compound, symmetry, system, theory, result
NbRu2Al, Fm-3m, "neutral Nb vacancy, 32-atom cell", r2SCAN+rVV10, "near-Fermi-level density of states (DOS, window half-width ≈ 0.4 eV) 0.412 states/eV per atom"
Ru5Pt3, C2, -, DFT (PBE), "near-Fermi-level density of states (DOS, window half-width ≈ 0.4 eV) 1.086 states/eV per atom"
ordered Sn1.5Si1.5Ge2C, Pmm2, "As substitutional on Ge (site 4 of 4), x_As = 25%", PBE+D3(BJ), "near-Fermi-level density of states (DOS, window half-width ≈ 0.4 eV) 0.261 states/eV per atom"
CaCu5-type lanthanum pentanickel, P6/mmm, -, DFT (PBE), "near-Fermi-level density of states (DOS, window half-width ≈ 0.4 eV) 1.111 states/eV per atom; spin polarization ratio near the Fermi energy -33.07 %; maximum atom-resolved spin moment 0.344 μ_B"
Hf2Ti2CN, Pm, "V substituting for Hf (next to 2 C and 1 N), 25% V", DFT (PBEsol), "near-Fermi-level density of states (DOS, window half-width ≈ 0.4 eV) 0.535 states/eV per atom"
PbSi2Ge3, Cm, -, DFT (PBEsol), "near-Fermi-level density of states (DOS, window half-width ≈ 0.4 eV) 0.120 states/eV per atom"
ordered Hf0.5Zr0.5N, P-6m2, -, r2SCAN meta-GGA, "near-Fermi-level density of states (DOS, window half-width ≈ 0.4 eV) 0.256 states/eV per atom"
NaBiH6, R-3, -, PBE+D3, "near-Fermi-level density of states (DOS, window half-width ≈ 0.4 eV) 0.066 states/eV per atom"
Ca3La3Pb2, R-3m, -, r2SCAN meta-GGA, "near-Fermi-level density of states (DOS, window half-width ≈ 0.4 eV) 0.757 states/eV per atom"
θ-tantalum mononitride, P-6m2, "neutral N vacancy, simulation box of 36 atoms", r2SCAN meta-GGA, "near-Fermi-level density of states (DOS, window half-width ≈ 0.4 eV) 0.212 states/eV per atom"
ordered NbW0.5Mo0.5Se4, Pmm2, "neutral He interstitial, simulation box of 24 atoms", r2SCAN+D3(BJ), "near-Fermi-level density of states (DOS, window half-width ≈ 0.4 eV) 0.407 states/eV per atom"
Sr2Pt5Cd5, Amm2, -, DFT (PBEsol), "near-Fermi-level density of states (DOS, window half-width ≈ 0.4 eV) 0.407 states/eV per atom"
ordered TiTa0.5Nb0.5Si4, Pm, -, MS2, "near-Fermi-level density of states (DOS, window half-width ≈ 0.4 eV) 0.390 states/eV per atom"
Si3CGe2, I-4m2, "P substitutional on C, on 1 of 5 sublattice sites", DFT (PBEsol), "near-Fermi-level density of states (DOS, window half-width ≈ 0.4 eV) 0.159 states/eV per atom"
Ga2AlN2As, P3m1, "C substitutional on N (next to 4 Ga), on 1 of 8 sublattice sites", PBE+D3(BJ), "near-Fermi-level density of states (DOS, window half-width ≈ 0.4 eV) 0.104 states/eV per atom"
spinel LiTi2O4, Fd-3m, -, DFT (PBE), "near-Fermi-level density of states (DOS, window half-width ≈ 0.4 eV) 0.339 states/eV per atom"
ZnAl2, P-3m1, "neutral Zn vacancy, simulation box of 24 atoms", DFT (PBEsol), "near-Fermi-level density of states (DOS, window half-width ≈ 0.4 eV) 0.388 states/eV per atom"
ordered Mo0.5W0.5IrO4, P-1, -, TPSS, "near-Fermi-level density of states (DOS, window half-width ≈ 0.4 eV) 0.369 states/eV per atom; spin polarization ratio near the Fermi energy 21.49 %; maximum atom-resolved spin moment 1.121 μ_B"
InLiO, P4/mmm, "neutral O vacancy, -1.5% biaxial strain in the (001) plane of the ordered structure, 24-atom supercell", DFT-LDA, "near-Fermi-level density of states (DOS, window half-width ≈ 0.4 eV) 0.173 states/eV per atom"
cubic Laves phase ZrMo2, -, -, DFT (PBE), "near-Fermi-level density of states (DOS, window half-width ≈ 0.4 eV) 0.635 states/eV per atom"
Au2PbP2, Cmcm, -, rSCAN, "near-Fermi-level density of states (DOS, window half-width ≈ 0.4 eV) 0.309 states/eV per atom"
La2NiPd3Zn3Ge3, P3m1, -, DFT (PBE), "near-Fermi-level density of states (DOS, window half-width ≈ 0.4 eV) 0.463 states/eV per atom"
Ir2AlGa, P4/mmm, -, DFT (PBEsol), "near-Fermi-level density of states (DOS, window half-width ≈ 0.4 eV) 0.282 states/eV per atom; highest Gamma-point phonon wavenumber of the calculated cell 320.2 cm-1"
Li2Zn2GaSb, Pm, "neutral antisite Sb on the Zn sublattice (site 5 of 6), simulation box of 36 atoms", DFT (PBE), "near-Fermi-level density of states (DOS, window half-width ≈ 0.4 eV) 0.189 states/eV per atom"